Relaxed structures from a DFT study of a Si vacancy near the interface of SiO2 on 4H-SiC(11-20)

They can include metastable forms and reference structures, such as a clean host or a free molecule. Learned potentials proposed many of the starting structures, and made any amorphous part.

A periodic cell (C160H8O114Si211, charge +2), relaxed in HSE06:
493
Lattice="10.6618 10.0772 0 -10.6618 10.0772 0 0.455 0.5969 26.1351" pbc="T T T"
C -2.555 12.195 0.542
C 8.111 12.197 0.547
C -4.242 9.524 0.625
C 6.421 9.525 0.62
Si -7.857 10.234 0.635
Si 2.805 10.234 0.63
C -7.83 12.157 0.604
C 2.833 12.157 0.596
Si 4.576 5.193 0.733
C -6.107 7.08 0.67
C 4.554 7.08 0.667
Si -4.315 7.625 0.677
Si 6.346 7.627 0.67
Si -2.541 10.291 0.728
Si 8.123 10.293 0.728
Si 4.578 15.269 0.733
Si 1.03 2.64 0.781
C 0.94 4.535 0.796
C -4.32 4.601 0.84
Si -0.734 5.357 0.804
C -0.607 7.225 0.756
C -9.579 9.518 0.762
C 1.083 9.517 0.759
Si 1.031 12.716 0.77
Si -4.327 12.807 0.787
Si 6.339 12.809 0.785
C 0.941 14.613 0.788
C -4.322 14.676 0.835
Si -0.733 15.436 0.793
C -0.606 17.303 0.75
Si 1.179 7.674 0.901
Si 1.18 17.752 0.9
Si -1.634 2.733 2.15
Si -1.634 12.811 2.135
Si 0.132 0.176 2.232
C -3.386 7.114 2.239
C 7.277 7.113 2.23
Si -1.61 7.775 2.243
C -6.982 9.62 2.21
C 3.68 9.621 2.204
C -1.642 9.662 2.243
C 9.021 9.663 2.243
Si -5.209 10.228 2.172
Si 5.455 10.231 2.165
Si 0.131 10.252 2.228
Si -6.959 12.749 2.197
Si 3.706 12.748 2.19
Si -1.609 17.855 2.237
C 0.127 2.06 2.278
C -1.629 4.625 2.287
C 3.689 4.555 2.254
Si -3.406 5.229 2.324
Si 1.916 5.166 2.298
Si -6.937 7.716 2.256
Si 3.724 7.718 2.252
C -5.196 12.117 2.281
C 0.126 12.137 2.266
C 5.47 12.118 2.273
C 3.691 14.632 2.253
C -1.628 14.702 2.277
Si 1.92 15.243 2.292
Si -3.404 15.308 2.312
C 1.99 7.036 2.385
C 1.991 17.113 2.383
C -4.3 9.623 3.742
C 6.363 9.622 3.732
Si 2.807 10.248 3.75
C 2.802 12.14 3.747
C -2.522 12.17 3.722
C 8.145 12.171 3.737
Si 1.021 2.685 3.804
C -4.306 4.577 3.829
C 1.022 4.565 3.831
Si -0.745 5.218 3.816
Si 4.583 5.207 3.781
C -6.043 7.104 3.786
C -0.741 7.119 3.795
C 4.619 7.104 3.781
Si -4.277 7.736 3.775
Si 1.041 7.724 3.828
Si 6.386 7.74 3.764
C -9.626 9.614 3.775
C 1.033 9.613 3.77
Si -7.855 10.248 3.756
Si -2.529 10.276 3.761
Si 8.135 10.279 3.765
C -7.859 12.14 3.76
Si -4.3 12.767 3.788
Si 1.024 12.761 3.79
Si 6.359 12.763 3.792
C 1.025 14.643 3.824
C -4.307 14.654 3.818
Si -0.739 15.299 3.801
Si 4.585 15.28 3.788
C -0.737 17.198 3.788
Si 1.045 17.802 3.827
Si 0.145 0.174 5.313
C 0.15 2.063 5.347
Si -1.632 2.698 5.303
C -1.637 4.586 5.343
C 3.693 4.578 5.321
Si -3.413 5.214 5.345
Si 1.917 5.209 5.341
C -3.404 7.116 5.328
C 7.265 7.113 5.311
Si -6.954 7.728 5.311
Si -1.632 7.738 5.32
Si 3.703 7.729 5.305
C -6.964 9.619 5.305
C -1.642 9.63 5.304
C 3.693 9.616 5.298
C 9.025 9.632 5.307
Si -5.194 10.247 5.294
Si 0.14 10.248 5.305
Si 5.469 10.246 5.285
C -5.193 12.141 5.343
C 0.136 12.14 5.324
C 5.469 12.139 5.327
Si -6.97 12.77 5.301
Si -1.626 12.78 5.266
Si 3.69 12.762 5.295
C -1.633 14.665 5.328
C 3.696 14.654 5.326
Si -3.404 15.302 5.314
Si 1.926 15.285 5.335
Si -1.626 17.821 5.312
C 1.927 7.103 5.356
C 1.932 17.18 5.354
Si 4.582 5.215 6.839
C 4.593 7.099 6.84
Si 6.364 7.727 6.835
C 6.359 9.613 6.835
Si 2.801 10.24 6.838
Si -7.846 10.254 6.844
Si -2.526 10.256 6.827
Si 8.134 10.252 6.84
C 2.793 12.136 6.84
C 8.136 12.145 6.847
C -2.521 12.153 6.813
Si -4.265 12.798 6.82
C -4.299 14.664 6.848
Si -0.729 15.302 6.84
Si 1.043 2.691 6.88
C -4.302 4.582 6.877
C 1.03 4.577 6.879
Si -0.748 5.214 6.867
C -6.068 7.11 6.851
C -0.746 7.115 6.865
Si -4.3 7.741 6.854
Si 1.032 7.73 6.871
C -9.624 9.625 6.859
C -4.305 9.644 6.857
C 1.018 9.619 6.855
C -7.813 12.147 6.875
Si 1.019 12.768 6.855
Si 6.355 12.766 6.86
C 1.033 14.656 6.872
Si 4.586 15.287 6.857
C -0.735 17.192 6.852
Si 1.043 17.813 6.868
Si -1.643 12.798 8.322
Si -3.383 15.281 8.339
C 0.147 2.063 8.42
Si -1.642 2.69 8.391
C -1.637 4.581 8.398
C 3.692 4.578 8.381
Si -3.415 5.213 8.403
Si 1.914 5.209 8.403
C -3.415 7.123 8.399
C 1.925 7.099 8.402
C 7.254 7.085 8.381
Si -6.95 7.739 8.378
Si -1.639 7.74 8.393
Si 3.705 7.705 8.375
C -1.667 9.643 8.387
C 3.688 9.597 8.379
C 9.018 9.614 8.381
C -6.946 9.652 8.391
Si 0.122 10.246 8.388
Si 5.462 10.239 8.372
Si -5.162 10.291 8.409
C 0.104 12.142 8.409
C 5.458 12.135 8.395
Si -6.924 12.795 8.412
Si 3.68 12.76 8.373
C -1.625 14.664 8.372
C 3.695 14.652 8.392
Si 1.927 15.291 8.399
C 1.935 17.194 8.403
Si -1.626 17.805 8.381
Si 0.135 20.324 8.391
C -5.039 12.256 8.557
C -4.088 12.927 9.524
C -4.303 4.575 9.937
C 1.037 4.567 9.945
Si 4.606 5.129 9.9
Si -0.746 5.207 9.924
C 4.616 7.036 9.897
C -6.073 7.104 9.91
C -0.74 7.106 9.921
Si -4.306 7.725 9.933
Si 1.034 7.722 9.928
Si 6.367 7.711 9.905
C -9.644 9.621 9.936
C 1.005 9.615 9.925
C 6.345 9.599 9.91
Si -7.871 10.236 9.92
Si 2.787 10.232 9.908
Si 8.12 10.238 9.913
Si -2.592 10.289 9.893
C -7.817 12.125 9.934
C 2.773 12.127 9.896
C 8.119 12.134 9.924
C -2.772 12.254 9.854
Si 1.003 12.768 9.94
Si 6.34 12.758 9.935
C -4.272 14.399 9.867
C 1.031 14.655 9.934
Si -0.733 15.29 9.907
Si 4.584 15.276 9.926
C -0.733 17.177 9.913
Si 1.038 17.806 9.931
Si 1.021 2.686 9.965
C -4.346 9.658 9.963
C 7.264 7.04 11.413
C -3.389 7.109 11.45
Si -6.964 7.69 11.44
Si -1.621 7.744 11.445
Si 3.71 7.685 11.418
C 3.674 9.579 11.438
C 8.996 9.6 11.447
C -1.687 9.654 11.424
Si 5.436 10.236 11.44
Si 3.656 12.747 11.424
Si -1.73 12.795 11.415
C -1.626 14.653 11.434
Si -3.402 15.206 11.423
Si -1.621 17.787 11.446
C 0.112 2.068 11.515
Si -1.667 2.683 11.461
C 3.733 4.51 11.462
C -1.631 4.573 11.452
Si -3.41 5.2 11.465
Si 1.93 5.188 11.474
C 1.936 7.081 11.453
C -7.011 9.607 11.479
Si -5.262 10.191 11.507
Si 0.102 10.256 11.451
C 5.432 12.13 11.471
C 0.044 12.154 11.468
Si -7.027 12.725 11.503
C 3.69 14.633 11.456
Si 1.927 15.279 11.473
C 1.924 17.178 11.463
Si 0.11 20.32 11.476
C -6.023 7.025 12.907
C 4.639 7.011 12.894
Si 6.373 7.709 12.932
C -2.653 12.11 12.936
C 2.7 12.098 12.888
C 1.079 4.611 13.045
Si 4.583 5.145 13.012
Si -0.721 5.229 12.962
C -0.718 7.117 12.986
Si -4.292 7.717 12.964
Si 1.069 7.734 13
C -4.38 9.637 13.016
C 0.981 9.61 12.98
C 6.296 9.603 12.965
Si -7.928 10.207 13.026
Si -2.595 10.216 12.973
Si 2.751 10.216 12.968
Si 8.071 10.21 12.978
C -7.944 12.086 12.958
C 8.074 12.111 12.988
Si 0.979 12.792 13.032
Si 6.317 12.751 13.026
C -4.314 14.597 12.976
C 6.37 14.637 13.011
C 1.067 14.687 13.034
Si 4.587 15.218 13.006
Si -0.717 15.3 12.955
C -0.719 17.176 12.989
Si 1.061 17.805 13.016
C 0.977 19.681 13.015
Si 0.989 2.716 13.075
Si -4.387 12.738 13.108
Si -1.702 2.724 14.44
Si -6.819 7.658 14.413
Si 3.846 7.673 14.389
C -1.693 9.55 14.445
Si 3.544 12.656 14.416
Si -1.727 12.8 14.403
C -1.647 14.67 14.442
C -1.633 4.607 14.466
Si -3.388 5.286 14.492
C 7.245 7.136 14.477
C -3.412 7.152 14.504
C 2.064 7.202 14.522
Si -1.652 7.693 14.516
C -6.971 9.502 14.509
C 3.697 9.513 14.466
C 8.966 9.539 14.461
Si 0.019 10.203 14.482
Si 10.672 10.202 14.517
C 0.015 12.1 14.547
C 5.335 12.103 14.543
Si -7.137 12.666 14.489
Si -3.386 15.359 14.472
C 2.059 17.265 14.535
Si -1.657 17.76 14.511
C 0.042 2.026 14.598
C 3.71 4.486 14.593
Si 1.978 5.328 14.598
Si -5.246 10.197 14.623
Si 5.43 10.204 14.555
C -5.356 12.09 14.623
C 3.708 14.557 14.579
Si 1.977 15.383 14.593
H -2.182 9.928 15.351
H 8.467 9.91 15.364
H 2.848 12.14 15.611
O -5.912 7.246 15.737
O 4.749 7.25 15.716
H -7.843 12.167 15.682
O -4.248 4.987 15.842
O 0.948 5.051 15.817
O -0.967 6.919 15.831
O -4.474 9.441 15.849
O 6.187 9.449 15.803
O -7.626 9.451 15.811
O 0.549 9.461 15.829
O 3.048 9.47 15.775
O 5.452 12.744 15.84
O -4.243 15.051 15.818
O 0.934 15.108 15.806
O -0.981 16.974 15.825
Si -0.658 5.311 15.907
O -2.262 12.402 15.913
O 0.271 12.503 15.932
O -5.23 12.76 15.897
Si -0.668 15.369 15.893
O 0.542 19.522 15.857
O 0.314 2.43 15.977
Si -4.377 7.794 15.991
Si 6.282 7.809 15.963
Si 1.772 8.406 15.955
O 8.439 12.418 15.959
Si 4.973 14.331 15.985
Si -5.695 14.362 16.004
Si 1.757 18.46 15.974
Si -0.994 2.808 16.942
Si -1.033 12.863 16.907
O -1.076 4.428 17.204
O -1.11 14.48 17.178
O 1.646 7.618 17.341
O 4.357 4.626 17.435
O -3.726 7.464 17.435
O 6.933 7.48 17.409
O 4.348 14.65 17.418
O 1.631 17.667 17.357
O -0.979 2.079 18.34
O -1.026 12.13 18.303
Si 1.706 7.8 18.948
Si -3.513 8.105 18.929
Si 7.147 8.106 18.911
O -2.078 8.866 18.979
O 8.584 8.86 18.971
Si -6.127 14.37 19.005
Si 4.534 14.365 18.994
Si 1.696 17.881 18.96
O -4.83 9.022 19.137
O 5.833 9.025 19.127
O -7.397 8.08 19.217
O 3.274 8.067 19.216
O 0.594 8.911 19.336
O -6.711 12.918 19.293
O 3.977 12.912 19.322
O 0.59 19.002 19.335
O -4.564 14.394 19.373
O 6.095 14.419 19.37
O -6.909 10.463 19.629
O 3.745 10.454 19.624
O 1.385 6.478 19.831
Si -1.356 2.124 19.91
O 3.735 5.354 19.888
Si -6.271 9.029 19.862
Si 4.394 9.026 19.857
Si -1.355 12.196 19.887
O 3.718 15.437 19.853
O 1.374 16.57 19.856
Si -0.851 9.211 20.001
Si -0.858 19.289 20
O 7.181 7.066 20.135
O -2.898 12.549 20.136
O 7.759 12.56 20.125
O -3.47 7.073 20.157
O 1.706 1.972 20.281
Si -7.363 11.832 20.265
Si 3.305 11.822 20.272
O 1.712 12.045 20.272
O -0.989 10.746 20.437
O 9.647 10.742 20.45
Si 6.863 13.785 20.648
O -0.494 3.201 20.739
O -0.482 13.285 20.688
Si -3.789 13.778 20.656
Si 2.451 5.715 20.794
Si 2.454 15.791 20.789
Si 0.989 2.98 21.32
O -2.935 4.868 21.344
Si 0.988 13.057 21.3
O -2.93 14.951 21.334
O 1.746 4.402 21.39
O -0.946 8.429 21.401
O -6.087 8.645 21.416
O 4.583 8.647 21.412
O 1.753 14.473 21.381
O -0.944 18.499 21.395
Si -3.49 6.354 21.604
Si -3.495 16.435 21.59
O 5.805 13.313 21.748
O -6.935 11.879 21.817
O 3.722 11.855 21.828
O -4.837 13.313 21.767
O 3.006 6.618 22.022
O 3.018 16.68 22.023
O -5.006 6.372 22.178
O 5.65 6.37 22.166
Si -6.262 7.369 22.392
Si 4.398 7.371 22.387
O -2.549 7.011 22.74
Si -5.653 12.29 22.687
Si 5.008 12.288 22.682
O -2.561 17.096 22.728
O 1.013 2.321 22.806
Si -1.674 8.362 22.832
O 0.996 12.403 22.789
Si -1.674 18.44 22.827
O -4.758 11.007 23.019
O 5.914 11.014 23.013
O -2.671 9.581 23.162
O 7.999 9.588 23.158
O -6.268 7.894 23.916
O 4.394 7.891 23.914
Si -3.466 10.743 23.949
Si 7.203 10.749 23.946
O -0.528 8.285 23.98
O -2.576 12.101 23.963
O 8.092 12.106 23.966
O 4.549 12.992 24.05
O -0.53 18.361 23.977
O -0.613 3.78 24.084
O -6.118 12.987 24.056
O -0.618 13.856 24.08
Si 0.864 3.14 24.186
Si 0.861 13.218 24.174
O 2.23 4.023 24.372
O 2.23 14.097 24.361
O -3.062 4.56 24.47
O -3.067 14.633 24.466
Si -2.007 3.308 24.776
Si -2.012 13.381 24.77
Si 3.647 3.668 25.14
Si 3.648 13.746 25.134
Si 3.96 8.349 25.386
Si -6.7 8.35 25.389
Si -0.355 8.979 25.419
O -4.175 10.477 25.412
O 6.49 10.478 25.407
Si -0.353 19.059 25.415
Si -2.885 5.793 25.533
O -3.206 7.412 25.493
O 7.451 7.41 25.486
O -6.785 9.986 25.505
O 3.875 9.985 25.498
Si -2.889 15.868 25.526
O 4.323 5.092 25.557
O 0.972 9.952 25.554
O -1.506 10.111 25.551
O 9.158 10.113 25.55
O 0.772 12.53 25.644
O 4.323 15.171 25.556
O 0.974 20.031 25.555
O 0.771 2.454 25.656
O -1.278 5.648 25.71
O 2.476 7.742 25.724
O -1.282 15.727 25.703
O 2.478 17.822 25.724
H -4.653 12.959 25.767
H 6.02 12.967 25.757
H 1.918 5.53 26.059
H 1.92 15.608 26.052

A periodic cell (C160H8O114Si211, charge +1, net moment 1 μB), relaxed in HSE06:
493
Lattice="10.6618 10.0772 0 -10.6618 10.0772 0 0.455 0.5969 26.1351" pbc="T T T"
C -2.555 12.195 0.54
C 8.111 12.197 0.546
C -4.242 9.524 0.626
C 6.421 9.525 0.62
Si -7.857 10.234 0.637
Si 2.804 10.233 0.631
C -7.831 12.156 0.603
C 2.833 12.156 0.595
Si 4.576 5.192 0.735
C -6.107 7.08 0.67
C 4.554 7.08 0.667
Si -4.314 7.625 0.679
Si 6.346 7.626 0.671
Si -2.541 10.291 0.73
Si 8.123 10.293 0.73
Si 4.578 15.269 0.735
C -0.606 17.303 0.75
Si 1.029 2.64 0.784
C 0.94 4.535 0.797
C -4.32 4.601 0.841
Si -0.734 5.357 0.806
C -0.608 7.225 0.756
C -9.579 9.518 0.762
C 1.083 9.517 0.759
Si 1.03 12.716 0.773
Si -4.327 12.807 0.784
Si 6.338 12.809 0.786
C 0.941 14.613 0.788
C -4.322 14.677 0.833
Si -0.734 15.435 0.795
Si 1.179 7.674 0.903
Si 1.179 17.752 0.902
Si -1.635 12.81 2.14
Si 0.132 0.175 2.234
Si -1.634 2.733 2.152
C -3.386 7.113 2.239
C 7.277 7.113 2.228
Si -1.61 7.776 2.246
C -6.982 9.62 2.209
C 3.679 9.62 2.203
C -1.642 9.662 2.242
C 9.021 9.663 2.242
Si -5.208 10.229 2.174
Si 5.455 10.23 2.167
Si 0.131 10.252 2.23
Si -6.959 12.748 2.199
Si 3.705 12.748 2.192
Si -1.609 17.854 2.239
C 0.127 2.059 2.278
C -1.629 4.624 2.287
C 3.689 4.554 2.254
Si -3.405 5.229 2.326
Si 1.917 5.165 2.301
Si -6.937 7.716 2.258
Si 3.724 7.716 2.255
C -5.196 12.117 2.273
C 0.126 12.136 2.266
C 5.469 12.118 2.272
C 3.691 14.632 2.253
C -1.628 14.702 2.275
Si 1.919 15.242 2.294
Si -3.405 15.307 2.315
C 1.989 7.035 2.385
C 1.991 17.113 2.383
C -4.3 9.622 3.741
C 6.363 9.622 3.731
C 2.801 12.139 3.746
C -2.522 12.17 3.72
C 8.144 12.17 3.736
Si 1.022 2.684 3.807
C -4.306 4.577 3.829
C 1.022 4.565 3.831
Si -0.745 5.218 3.819
Si 4.584 5.204 3.786
C -6.043 7.103 3.785
C -0.741 7.119 3.796
C 4.619 7.103 3.781
Si -4.277 7.738 3.778
Si 1.04 7.723 3.831
Si 6.386 7.739 3.766
C -9.626 9.614 3.774
C 1.033 9.613 3.77
Si -7.854 10.248 3.759
Si 2.805 10.247 3.752
Si -2.53 10.278 3.765
Si 8.134 10.278 3.766
C -7.86 12.14 3.758
Si -4.302 12.765 3.789
Si 1.021 12.761 3.793
Si 6.36 12.764 3.793
C 1.025 14.642 3.822
C -4.307 14.654 3.816
Si -0.74 15.297 3.804
Si 4.585 15.28 3.79
C -0.737 17.198 3.786
Si 1.044 17.801 3.828
Si 0.144 0.173 5.315
C 0.149 2.063 5.346
Si -1.632 2.698 5.304
C -1.637 4.586 5.344
C 3.693 4.577 5.323
Si -3.413 5.216 5.348
Si 1.919 5.207 5.345
C -3.405 7.116 5.328
C 7.264 7.112 5.308
Si -6.955 7.729 5.313
Si -1.633 7.74 5.324
Si 3.704 7.726 5.309
C -6.965 9.618 5.304
C -1.644 9.63 5.306
C 3.692 9.615 5.296
C 9.024 9.631 5.305
Si 0.137 10.249 5.308
Si 5.468 10.247 5.286
Si -5.193 10.253 5.297
C -5.19 12.143 5.329
C 0.136 12.139 5.322
C 5.47 12.14 5.324
Si -6.964 12.766 5.304
Si -1.633 12.779 5.277
Si 3.69 12.762 5.295
C -1.633 14.665 5.325
C 3.695 14.654 5.325
Si -3.407 15.296 5.323
Si 1.923 15.284 5.338
Si -1.628 17.819 5.314
C 1.927 7.102 5.356
C 1.932 17.18 5.353
Si 4.589 5.208 6.847
C 4.593 7.099 6.84
Si 6.366 7.727 6.837
C 6.357 9.616 6.831
Si 2.799 10.24 6.838
Si -7.847 10.253 6.846
Si -2.53 10.264 6.835
Si 8.133 10.252 6.84
C 2.796 12.136 6.835
C 8.136 12.146 6.846
C -2.523 12.155 6.813
Si -4.284 12.788 6.845
C -4.297 14.666 6.845
Si -0.736 15.296 6.846
C -0.735 17.191 6.849
Si 1.047 2.689 6.881
C -4.303 4.582 6.877
C 1.031 4.576 6.881
Si -0.746 5.214 6.869
C -6.07 7.109 6.851
C -0.747 7.114 6.866
Si -4.302 7.747 6.856
Si 1.032 7.729 6.873
C -9.627 9.623 6.858
C -4.31 9.643 6.858
C 1.018 9.617 6.854
C -7.816 12.144 6.872
Si 1.019 12.765 6.857
Si 6.355 12.766 6.86
C 1.032 14.655 6.869
Si 4.585 15.288 6.858
Si 1.04 17.811 6.868
Si -1.656 12.788 8.348
C 0.147 2.063 8.42
Si -1.641 2.69 8.391
C -1.638 4.581 8.399
C 3.696 4.572 8.388
Si -3.416 5.216 8.404
Si 1.922 5.203 8.406
C -3.417 7.125 8.399
C 1.925 7.096 8.402
C 7.258 7.095 8.372
Si -6.955 7.739 8.378
Si -1.641 7.745 8.395
Si 3.705 7.703 8.376
C -6.953 9.642 8.391
C -1.668 9.642 8.391
C 3.687 9.597 8.378
C 9.019 9.617 8.379
Si 5.46 10.239 8.371
Si -5.175 10.311 8.411
Si 0.12 10.251 8.387
C 0.113 12.143 8.399
C 5.457 12.135 8.393
Si -6.909 12.78 8.414
Si 3.679 12.759 8.372
C -1.627 14.665 8.368
C 3.693 14.652 8.392
Si -3.398 15.277 8.363
Si 1.922 15.288 8.399
C 1.931 17.189 8.402
Si -1.631 17.804 8.378
Si 0.134 20.324 8.391
C -5.058 12.247 8.509
C -4.099 12.927 9.545
C -2.724 12.245 9.844
C -4.305 4.574 9.936
C 1.036 4.565 9.946
Si 4.624 5.128 9.907
Si -0.745 5.206 9.924
C 4.613 7.041 9.897
C -6.074 7.104 9.909
C -0.741 7.104 9.921
Si -4.309 7.739 9.933
Si 1.033 7.72 9.928
Si 6.368 7.709 9.899
C -9.648 9.619 9.935
C 1.004 9.612 9.924
C 6.344 9.601 9.909
Si -7.873 10.233 9.919
Si 2.784 10.231 9.907
Si 8.119 10.237 9.911
Si -2.59 10.309 9.903
C -7.821 12.122 9.937
C 2.773 12.126 9.895
C 8.118 12.134 9.923
Si 0.998 12.764 9.934
Si 6.339 12.758 9.934
C -4.266 14.454 9.856
C 1.027 14.652 9.934
Si -0.744 15.283 9.903
Si 4.582 15.278 9.925
C -0.737 17.175 9.912
Si 1.032 17.803 9.929
Si 1.025 2.683 9.967
C -4.348 9.667 9.964
C 7.263 7.044 11.413
C -3.391 7.108 11.448
Si -6.966 7.693 11.438
Si -1.623 7.743 11.446
Si 3.71 7.683 11.415
C -1.685 9.644 11.429
C 3.672 9.578 11.439
C 8.994 9.6 11.446
Si 5.434 10.235 11.438
Si 3.653 12.746 11.422
Si -1.739 12.779 11.401
C -1.636 14.647 11.433
Si -3.42 15.205 11.41
Si -1.625 17.784 11.443
C 0.108 2.067 11.516
Si -1.668 2.682 11.46
C 3.729 4.504 11.464
C -1.633 4.572 11.452
Si -3.412 5.202 11.463
Si 1.933 5.182 11.475
C 1.936 7.077 11.453
C -7.013 9.604 11.48
Si -5.266 10.213 11.508
Si 0.099 10.253 11.451
C 5.431 12.13 11.47
C 0.045 12.15 11.47
Si -7.019 12.716 11.502
C 3.688 14.631 11.455
Si 1.922 15.277 11.469
C 1.922 17.175 11.461
Si 0.108 20.318 11.474
C -6.025 7.023 12.906
C 4.638 7.008 12.893
Si 6.371 7.708 12.927
C -2.657 12.106 12.939
C 2.699 12.096 12.887
Si -0.727 15.293 12.946
C 1.077 4.608 13.047
Si 4.582 5.14 13.01
Si -0.722 5.226 12.961
C -0.719 7.112 12.988
Si -4.295 7.719 12.961
Si 1.067 7.73 12.998
C -4.382 9.633 13.016
C 0.981 9.607 12.981
C 6.293 9.602 12.965
Si -7.93 10.205 13.023
Si -2.597 10.213 12.972
Si 2.75 10.214 12.966
Si 8.069 10.208 12.975
C -7.948 12.082 12.959
C 8.071 12.109 12.988
Si 6.315 12.749 13.024
Si 0.975 12.788 13.026
C -4.318 14.59 12.98
C 6.367 14.636 13.01
C 1.062 14.684 13.032
Si 4.585 15.217 13.002
C -0.722 17.172 12.987
Si 1.057 17.802 13.012
C 0.974 19.678 13.014
Si 0.989 2.712 13.073
Si -4.395 12.728 13.095
Si -1.705 2.721 14.438
Si -6.822 7.655 14.409
Si 3.845 7.67 14.386
C -1.695 9.547 14.447
Si 3.541 12.654 14.413
Si -1.733 12.796 14.399
C -1.65 14.666 14.442
C -1.636 4.603 14.466
Si -3.391 5.286 14.489
C -3.415 7.15 14.503
C 7.242 7.133 14.474
C 2.062 7.199 14.522
Si -1.654 7.691 14.514
C -6.973 9.498 14.507
C 3.697 9.511 14.465
C 8.963 9.535 14.458
Si 0.016 10.201 14.48
Si 10.669 10.198 14.514
C 0.012 12.097 14.545
C 5.333 12.101 14.542
Si -7.139 12.662 14.488
Si -3.391 15.352 14.467
C 2.056 17.262 14.532
Si -1.66 17.755 14.506
C 0.038 2.022 14.598
C 3.706 4.484 14.594
Si 1.976 5.324 14.596
Si -5.248 10.196 14.618
Si 5.429 10.202 14.552
C -5.36 12.087 14.619
C 3.705 14.555 14.577
Si 1.972 15.38 14.587
H -2.182 9.925 15.353
H 8.464 9.906 15.361
H 2.849 12.14 15.611
O -5.915 7.243 15.736
O 4.746 7.25 15.718
H -7.843 12.169 15.684
O -4.25 4.986 15.842
O 0.945 5.051 15.818
O -0.972 6.917 15.834
O -7.629 9.449 15.81
O -4.48 9.44 15.85
O 6.186 9.447 15.802
O 0.548 9.46 15.831
O 3.047 9.47 15.774
O 5.451 12.744 15.84
O -4.245 15.057 15.822
O 0.932 15.108 15.805
O -0.984 16.973 15.824
Si -0.661 5.309 15.904
Si 1.771 8.406 15.95
O -2.261 12.4 15.915
O 0.272 12.5 15.931
O -5.225 12.76 15.892
Si -0.671 15.366 15.886
O 0.538 19.519 15.857
O 0.311 2.426 15.978
Si -4.381 7.793 15.986
Si 6.281 7.806 15.956
O 8.435 12.416 15.959
Si 4.971 14.33 15.979
Si -5.694 14.36 15.998
Si 1.755 18.458 15.967
Si -0.997 2.807 16.938
Si -1.031 12.864 16.902
O -1.078 4.426 17.204
O -1.108 14.48 17.178
O 1.647 7.621 17.341
O 4.358 4.62 17.433
O -3.733 7.465 17.435
O 6.931 7.482 17.408
O 4.348 14.649 17.417
O 1.63 17.668 17.355
O -0.984 2.08 18.339
O -1.022 12.133 18.302
Si 1.705 7.802 18.945
Si -3.515 8.106 18.925
Si 7.147 8.106 18.907
O -2.08 8.865 18.979
O 8.584 8.862 18.972
Si -6.126 14.369 19.001
Si 4.535 14.365 18.99
Si 1.697 17.88 18.955
O -4.83 9.026 19.141
O 5.834 9.026 19.131
O -7.396 8.078 19.216
O 3.273 8.068 19.221
O 0.594 8.912 19.337
O -6.704 12.915 19.296
O 3.974 12.915 19.325
O 0.592 19 19.336
O -4.564 14.398 19.375
O 6.096 14.415 19.369
O -6.916 10.46 19.63
O 3.748 10.456 19.622
O 1.384 6.48 19.829
Si -1.357 2.125 19.909
O 3.733 5.351 19.885
Si -6.273 9.029 19.861
Si 4.395 9.027 19.857
Si -1.354 12.198 19.883
O 3.723 15.438 19.852
O 1.376 16.568 19.852
Si -0.852 9.212 20
Si -0.857 19.29 19.999
O 7.183 7.066 20.132
O -2.897 12.552 20.135
O 7.759 12.558 20.132
O -3.473 7.073 20.153
O 1.707 1.977 20.281
Si -7.361 11.832 20.266
Si 3.305 11.822 20.273
O 1.712 12.041 20.275
O -0.992 10.748 20.435
O 9.651 10.743 20.449
Si 6.862 13.785 20.649
O -0.494 3.202 20.738
O -0.481 13.285 20.689
Si -3.79 13.78 20.656
Si 2.451 5.717 20.791
Si 2.457 15.791 20.786
Si 0.988 2.983 21.32
O -2.937 4.87 21.343
Si 0.989 13.057 21.3
O -2.931 14.953 21.336
O 1.744 4.406 21.389
O -0.945 8.432 21.401
O -6.09 8.646 21.416
O 4.581 8.651 21.414
O 1.757 14.472 21.375
O -0.943 18.501 21.396
Si -3.491 6.356 21.602
Si -3.495 16.438 21.587
O 5.802 13.315 21.748
O -6.933 11.877 21.818
O 3.724 11.852 21.828
O -4.838 13.313 21.766
O 3.007 6.62 22.019
O 3.017 16.679 22.021
O -5.007 6.374 22.177
O 5.65 6.374 22.163
Si -6.264 7.37 22.393
Si 4.397 7.374 22.387
O -2.55 7.014 22.736
Si -5.652 12.291 22.688
Si 5.008 12.289 22.684
O -2.561 17.1 22.725
O 1.013 2.323 22.806
Si -1.674 8.364 22.832
O 0.998 12.405 22.79
Si -1.674 18.443 22.827
O -4.756 11.009 23.02
O 5.917 11.016 23.012
O -2.671 9.584 23.16
O 8 9.592 23.155
O -6.271 7.894 23.916
O 4.392 7.891 23.914
Si 7.205 10.751 23.948
O -0.529 8.286 23.98
Si -3.464 10.746 23.951
O -2.575 12.104 23.961
O 8.093 12.109 23.964
O 4.547 12.992 24.05
O -0.53 18.364 23.977
O -0.613 3.78 24.083
O -6.12 12.99 24.054
O -0.617 13.855 24.078
Si 0.865 3.143 24.187
Si 0.863 13.22 24.175
O 2.231 4.025 24.37
O 2.232 14.099 24.358
O -3.06 4.562 24.47
O -3.064 14.636 24.464
Si -2.006 3.309 24.779
Si -2.011 13.382 24.773
Si 3.646 3.668 25.143
Si 3.647 13.747 25.136
Si 3.96 8.348 25.389
Si -6.7 8.351 25.392
Si -0.356 8.979 25.422
O -4.174 10.477 25.412
O 6.49 10.479 25.405
Si -0.354 19.059 25.418
Si -2.885 5.793 25.536
O -3.206 7.412 25.493
O 7.451 7.411 25.484
O -6.785 9.987 25.503
O 3.875 9.985 25.498
O -1.509 10.111 25.55
O 9.155 10.113 25.548
Si -2.888 15.869 25.527
O 4.323 5.093 25.556
O 0.97 9.953 25.554
O 0.774 12.531 25.643
O 4.325 15.171 25.555
O 0.972 20.033 25.555
O 0.771 2.456 25.655
O -1.278 5.647 25.711
O 2.475 7.743 25.723
O -1.281 15.728 25.701
O 2.477 17.823 25.723
H -4.647 12.965 25.758
H 6.021 12.97 25.757
H 1.919 5.53 26.061
H 1.921 15.608 26.053
